Computed values

compound; space group; system; theory; ΔE relative to the P-6m2 ordered structure (30% unlike pairs) [meV atom⁻¹]
MoSSe; P-3m1; P-3m1 order with 25% unlike pairs; PBE+D3(BJ); -2.682